We ran DFT-r2SCAN on ditantalum silicide [I4/mcm] and found that its calculated band gap is 0.0 eV. Experiment gives it a band gap of 0 eV (metallic, no gap).
When a (010) slab of Zr2PtGe [P2_1/m] (thickness t = 7.8 Å) is calculated with DFT-r2SCAN, the vacuum work function is 3.8 eV.
When CsCaSbCl6 [P312] is calculated with DFT-PBEsol, the Hill shear modulus is 4.37 GPa, the Young's modulus (Voigt–Reuss–Hill average) is 11.78 GPa, the C11 is 24.00 GPa, the C12 is 15.34 GPa and the C13 is 9.23 GPa.
We ran mBEEF on In2CuGa [P4/mmm] (remark: doubtful: it includes the strain energy of another functional's geometry) and found that its alloy formation enthalpy from the Pm-3m parent compounds In3Ga and Cu3Ga is 162.9 meV atom⁻¹.
We ran DFT-r2SCAN on a (111) slab of L12 CoPt3 (thickness t = 11.1 Å) and found that its largest atomic spin magnetic moment is 2.309 μ_B.
We ran SOGGA on YZrZn [Cmcm] and found that its DOS near E_F (about ±0.4 eV) is 0.858 states/eV per atom.
When a (100) slab of Ca3Mg2In2 [Immm] (thickness t = 9.3 Å) is calculated with BLYP, the DOS near E_F (about ±0.2 eV) is 0.699 states/eV per atom.
We ran GAM on YScCu [P4/nmm] and found that its DOS near E_F (about ±0.2 eV) is 1.215 states/eV per atom.
We ran DFT-r2SCAN on P_In[0] (site 2 of 4) in In4AlPSb4 [R3m] (30-atom cell, μ_i = μ_i(pure element)) and found that its energy of formation is 2.6 eV.
We ran r²SCAN+SOC on Mg_Ti in ZrTiFe2 [P4/mmm] (1 out of 8) (remark: doubtful: it includes the strain energy of another functional's geometry) and found that its ΔE_sub is 1.4 eV.
When a nanosheet of PtV2S6 is calculated with DFT-r2SCAN, the cell length a is 3.090 Å, the cell parameter along the b axis is 17.82 Å and the thickness between the outermost atoms is 3.504 Å.
When Y2Fe2CSn2 [C2/m] is calculated with DFT-PBEsol, the K_0 is 105 GPa.